Simulation summary

Crystal, Space group, Functional, Density of states at the Fermi level with spin-orbit coupling [per eV per atom], E_coh (SOC) [eV/atom]
PtNi₂B, "Cmcm, no. 63", r²SCAN, 0.51, 5.35